Calculated properties

crystal	system	method	remark	result
gas-phase oxidative addition CuCp + SiH4 → CuH(SiH3)Cp	-	transition-state theory with Eckart tunneling on PW6B95-D3(BJ)//ωB97X-D3(BJ)	the same calculation in ωB97M-V missed its lab check on rates; part of the path wasn't followed, so the barrier may be higher; needs a change of spin, so may be far slower; may be far slower at low pressure; a path in another spin may be far faster	log10 of the rate constant in cm³ molecule⁻¹ s⁻¹ (100 °C, triplet path, high-pressure limit) -36.6; log10 of the rate constant in cm³ molecule⁻¹ s⁻¹ (200 °C, triplet path, high-pressure limit) -31.2; log10 of the rate constant in cm³ molecule⁻¹ s⁻¹ (300 °C, triplet path, high-pressure limit) -27.7; log10 of the rate constant in cm³ molecule⁻¹ s⁻¹ (400 °C, triplet path, high-pressure limit) -25.1
metathesis reaction In(CH3)3 + GeH4 → InH(CH3)2 + GeH3CH3 in the gas phase	-	transition-state theory with Eckart tunneling on PW6B95-D3(BJ)//ωB97X-D3(BJ)	not checked against measurements	log10 of the rate constant in cm³ molecule⁻¹ s⁻¹ (100 °C, high-pressure limit) -33.8; log10 of the rate constant in cm³ molecule⁻¹ s⁻¹ (200 °C, high-pressure limit) -29.6; log10 of the rate constant in cm³ molecule⁻¹ s⁻¹ (300 °C, high-pressure limit) -26.8; log10 of the rate constant in cm³ molecule⁻¹ s⁻¹ (400 °C, high-pressure limit) -24.8
metathesis reaction ZrH2F2 + SiH4 → ZrH3F + SiH3F in the gas phase	-	transition-state theory with Eckart tunneling on ωB97M-V//ωB97X-D3(BJ)	not checked against measurements	log10 of the rate constant in cm³ molecule⁻¹ s⁻¹ (100 °C, high-pressure limit) -27.7; log10 of the rate constant in cm³ molecule⁻¹ s⁻¹ (200 °C, high-pressure limit) -24.7; log10 of the rate constant in cm³ molecule⁻¹ s⁻¹ (300 °C, high-pressure limit) -22.7; log10 of the rate constant in cm³ molecule⁻¹ s⁻¹ (400 °C, high-pressure limit) -21.2
insertion reaction SiF4 + SiF2 → SiF3SiF3 in the gas phase	-	transition-state theory with Eckart tunneling on PW6B95-D3(BJ)//ωB97X-D3(BJ)	the same calculation in ωB97M-V missed its lab check on rates; may be far slower at low pressure	log10 of the rate constant in cm³ molecule⁻¹ s⁻¹ (100 °C, high-pressure limit) -24.6; log10 of the rate constant in cm³ molecule⁻¹ s⁻¹ (200 °C, high-pressure limit) -22.3; log10 of the rate constant in cm³ molecule⁻¹ s⁻¹ (300 °C, high-pressure limit) -20.8; log10 of the rate constant in cm³ molecule⁻¹ s⁻¹ (400 °C, high-pressure limit) -19.7
gas-phase reaction Hf(CH3O)(MeCp)2(CH3) + SiH3OSiOSiH3 → Hf(Si(CH3)(OSiH3)2)(CH3O)(MeCp)2	second reactant: a molecular model of a twofold Si, which is a silylene; surface modeled: silica	transition-state theory with Eckart tunneling on PW6B95-D3(BJ)//ωB97X-D3(BJ)	not checked against measurements; overstated, as the saddle lies below the reactants	log10 of the rate constant in cm³ molecule⁻¹ s⁻¹ (100 °C, high-pressure limit) -14.5; log10 of the rate constant in cm³ molecule⁻¹ s⁻¹ (200 °C, high-pressure limit) -15.0; log10 of the rate constant in cm³ molecule⁻¹ s⁻¹ (300 °C, high-pressure limit) -15.3; log10 of the rate constant in cm³ molecule⁻¹ s⁻¹ (400 °C, high-pressure limit) -15.5
gas-phase reaction B(CH3)2(NH2) + NH3 → B(CH3)(NH2)2 + CH4	-	transition-state theory with Eckart tunneling on ωB97M-V//ωB97X-D3(BJ)	this method missed its lab check on rates	log10 of the rate constant in cm³ molecule⁻¹ s⁻¹ (100 °C, high-pressure limit) -36.6; log10 of the rate constant in cm³ molecule⁻¹ s⁻¹ (200 °C, high-pressure limit) -31.9; log10 of the rate constant in cm³ molecule⁻¹ s⁻¹ (300 °C, high-pressure limit) -28.6; log10 of the rate constant in cm³ molecule⁻¹ s⁻¹ (400 °C, high-pressure limit) -26.2
gas-phase reaction SiH2Br2 + H2 → SiH3Br + HBr	-	transition-state theory with Eckart tunneling on r²SCAN-D4//ωB97X-D3(BJ)	the same calculation in ωB97M-V missed its lab check on rates	log10 of the rate constant in cm³ molecule⁻¹ s⁻¹ (100 °C, high-pressure limit) -38.9; log10 of the rate constant in cm³ molecule⁻¹ s⁻¹ (200 °C, high-pressure limit) -33.1; log10 of the rate constant in cm³ molecule⁻¹ s⁻¹ (300 °C, high-pressure limit) -29.4; log10 of the rate constant in cm³ molecule⁻¹ s⁻¹ (400 °C, high-pressure limit) -26.7
the gas-phase oxidative addition Rh(CH2CHCH2)(CO)2 + HF → RhH(CH2CHCH2)F(CO)2	-	transition-state theory with Eckart tunneling on PBE0-D3(BJ)//ωB97X-D3(BJ)	the same calculation in ωB97M-V missed its lab check on rates; may be far slower at low pressure	log10 of the rate constant in cm³ molecule⁻¹ s⁻¹ (100 °C, high-pressure limit) -34.7; log10 of the rate constant in cm³ molecule⁻¹ s⁻¹ (200 °C, high-pressure limit) -30.1; log10 of the rate constant in cm³ molecule⁻¹ s⁻¹ (300 °C, high-pressure limit) -27.1; log10 of the rate constant in cm³ molecule⁻¹ s⁻¹ (400 °C, high-pressure limit) -24.9
metathesis reaction Pt(CH3)2(CO)2 + AlH3 → PtH(CH3)(CO)2 + AlH2(CH3) in the gas phase	-	transition-state theory with Eckart tunneling on ωB97M-V//ωB97X-D3(BJ)	not checked against measurements; a lower saddle may exist; overstated, as the saddle lies below the reactants	log10 of the rate constant in cm³ molecule⁻¹ s⁻¹ (100 °C, high-pressure limit) -10.2; log10 of the rate constant in cm³ molecule⁻¹ s⁻¹ (200 °C, high-pressure limit) -10.9; log10 of the rate constant in cm³ molecule⁻¹ s⁻¹ (300 °C, high-pressure limit) -11.4; log10 of the rate constant in cm³ molecule⁻¹ s⁻¹ (400 °C, high-pressure limit) -11.7
the gas-phase ligand exchange Mo((CH3)3CN)2(N(CH3)2)2 + SiH2Cl2 → MoH((CH3)3CN)2(N(CH3)2) + SiHCl2N(CH3)2	-	transition-state theory with Eckart tunneling on PW6B95-D3(BJ)//ωB97X-D3(BJ)	not checked against measurements; overstated, as the saddle lies below the reactants	log10 of the rate constant in cm³ molecule⁻¹ s⁻¹ (100 °C, high-pressure limit) -16.3; log10 of the rate constant in cm³ molecule⁻¹ s⁻¹ (200 °C, high-pressure limit) -16.5; log10 of the rate constant in cm³ molecule⁻¹ s⁻¹ (300 °C, high-pressure limit) -16.6; log10 of the rate constant in cm³ molecule⁻¹ s⁻¹ (400 °C, high-pressure limit) -16.7
reaction WOCl4(g) + Si2Cl6(g) → WO(SiCl3)Cl3(g) + SiCl4(g)	-	transition-state theory with Eckart tunneling on PW6B95-D3(BJ)//ωB97X-D3(BJ)	not checked against measurements	log10 of the rate constant in cm³ molecule⁻¹ s⁻¹ (100 °C, high-pressure limit) -41.2; log10 of the rate constant in cm³ molecule⁻¹ s⁻¹ (200 °C, high-pressure limit) -35.8; log10 of the rate constant in cm³ molecule⁻¹ s⁻¹ (300 °C, high-pressure limit) -32.3; log10 of the rate constant in cm³ molecule⁻¹ s⁻¹ (400 °C, high-pressure limit) -29.8
insertion reaction SiH3N(CH3)2 + GeH2 → CH3N(CH3)SiH2GeH3 in the gas phase	-	transition-state theory with Eckart tunneling on ωB97M-V//ωB97X-D3(BJ)	this method missed its lab check on rates; part of the path wasn't followed, so the barrier may be higher; overstated, as the saddle lies below the reactants; may be far slower at low pressure	log10 of the rate constant in cm³ molecule⁻¹ s⁻¹ (100 °C, high-pressure limit) -9.5; log10 of the rate constant in cm³ molecule⁻¹ s⁻¹ (200 °C, high-pressure limit) -9.6; log10 of the rate constant in cm³ molecule⁻¹ s⁻¹ (300 °C, high-pressure limit) -10.1; log10 of the rate constant in cm³ molecule⁻¹ s⁻¹ (400 °C, high-pressure limit) -10.6
gas-phase reaction Ga(CH3)2Cl + HCl → Ga(CH3)Cl2 + CH4	-	transition-state theory with Eckart tunneling on PW6B95-D3(BJ)//ωB97X-D3(BJ)	the same calculation in ωB97M-V missed its lab check on rates	log10 of the rate constant in cm³ molecule⁻¹ s⁻¹ (100 °C, high-pressure limit) -18.6; log10 of the rate constant in cm³ molecule⁻¹ s⁻¹ (200 °C, high-pressure limit) -17.4; log10 of the rate constant in cm³ molecule⁻¹ s⁻¹ (300 °C, high-pressure limit) -16.6; log10 of the rate constant in cm³ molecule⁻¹ s⁻¹ (400 °C, high-pressure limit) -16.0
gas-phase abstraction Ir(CH3NC(CH3)NCH3)(CO)2 + NH2 → Ir(CH3NC(CH3)NCH2)(CO)2 + NH3	Me-amd: N,N'-dimethylacetamidinate	transition-state theory with Eckart tunneling on ωB97M-V//ωB97X-D3(BJ)	not checked against measurements; overstated, as the saddle lies below the reactants	log10 of the rate constant in cm³ molecule⁻¹ s⁻¹ (100 °C, high-pressure limit) -13.6; log10 of the rate constant in cm³ molecule⁻¹ s⁻¹ (200 °C, high-pressure limit) -13.8; log10 of the rate constant in cm³ molecule⁻¹ s⁻¹ (300 °C, high-pressure limit) -13.9; log10 of the rate constant in cm³ molecule⁻¹ s⁻¹ (400 °C, high-pressure limit) -13.9
gas-phase reaction SiHCl2CH3 + HCl → SiHCl3 + CH4	-	transition-state theory with Eckart tunneling on CCSD(T)//ωB97X-D3(BJ)	the same calculation in ωB97M-V missed its lab check on rates	log10 of the rate constant in cm³ molecule⁻¹ s⁻¹ (100 °C, high-pressure limit) -41.2; log10 of the rate constant in cm³ molecule⁻¹ s⁻¹ (200 °C, high-pressure limit) -35.4; log10 of the rate constant in cm³ molecule⁻¹ s⁻¹ (300 °C, high-pressure limit) -31.5; log10 of the rate constant in cm³ molecule⁻¹ s⁻¹ (400 °C, high-pressure limit) -28.7
gas-phase reaction GeCl4 + (CH3)2NNH2 → GeCl3NHN(CH3)2 + HCl	-	transition-state theory with Eckart tunneling on PW6B95-D3(BJ)//ωB97X-D3(BJ)	the same calculation in ωB97M-V missed its lab check on rates	log10 of the rate constant in cm³ molecule⁻¹ s⁻¹ (100 °C, high-pressure limit) -23.9; log10 of the rate constant in cm³ molecule⁻¹ s⁻¹ (200 °C, high-pressure limit) -22.1; log10 of the rate constant in cm³ molecule⁻¹ s⁻¹ (300 °C, high-pressure limit) -20.8; log10 of the rate constant in cm³ molecule⁻¹ s⁻¹ (400 °C, high-pressure limit) -20.0